Calculated properties

Task: estimate the DFT-r2SCAN result for cubic Y$_3$Cu$_3$Sb$_4$ (No. 220).
Answer: atomic volume 21.9 Å³ per atom

Q: What does r2SCAN+rVV10 give for monoclinic AcSnN (No. 12)?
A: The atomic volume is 25.4 Å³ per atom.

Task: estimate the DFT-r2SCAN result for monoclinic Li$_2$FeVO$_4$ (No. 6).
Answer: maximum atomic magnetic moment μ$_{max}$ 3.52 μB, μ_0M_s 0.00 T and E(lowest non-FM order) − E(FM) -186.8 meV per magnetic atom

Task: estimate the r2SCAN+U result for orthorhombic CaFe$_{11}$O$_{16}$ (No. 21).
Answer: ΔH$_f$ -1.75 eV atom⁻¹

Task: estimate the r2SCAN+U result for orthorhombic Rb$_2$MnO$_3$ (No. 63).
Answer: ΔH$_f$ -1.80 eV atom⁻¹

Task: estimate the DFT-HSE06 result for monoclinic KLaGeS$_4$ (No. 4).
Answer: theoretical minimum direct energy gap 3.55 eV
When it is measured, the band gap is 3.4 eV (monoclinic).

Task: estimate the r2SCAN+rVV10 result for monoclinic Cs$_4$Au$_2$(CN)Cl (No. 8).
Answer: magnetic moment 0.00 μB per atom

Q: What does DFT-r2SCAN give for rhombohedral Cs$_3$Ag$_3$Sb$_2$ (No. 166) (temperature: 600, doping: 20)?
A: The n-type conductivity mass at 600 K and a doping level of 10²⁰ cm⁻³ is 0.53 mₑ, the N$_v$*K* for electrons (n = 10²⁰ cm⁻³, T = 600 K) is 2.6, the peak thermoelectric power factor (PF) for electrons along the most favorable axis at 600 K with a constant relaxation time of 10 fs is 42.6 μW/(cm K²), the conductivity effective mass at a hole concentration of 10²⁰ cm⁻³ and 600 K is 1.46 mₑ, the Fermi surface complexity factor at 600 K for a hole concentration of 10²⁰ cm⁻³ is 2.1 and the maximum p-type power factor along the best axis at 600 K (τ = 10 fs) is 24.2 μW/(cm K²).

Task: estimate the r2SCAN+rVV10 result for rhombohedral KTl$_2$GaF$_6$ (No. 148).
Answer: ΔH$_f$ -2.63 eV atom⁻¹

Q: What does a test of r2SCAN's magnetic order (no splitting calculated) give for orthorhombic SrCuVS$_3$ (No. 63)?
A: The mean AM spin splitting at the HSE06 level is 0.000 eV.

Q: What does r2SCAN+rVV10 give for CsCu2Sc3Te6 (C2/m)?
A: The ΔH$_f$ is -1.15 eV atom⁻¹.

Task: estimate the DFT-r2SCAN result for RbAu (P42/nmc).
Answer: mass density 6.45 g cm⁻³ and cohesive energy E$_c$ 2.38 eV atom⁻¹
Experimentally, RbAu (CsCl type, Pm-3m) has a density of 6.78 g/cm³.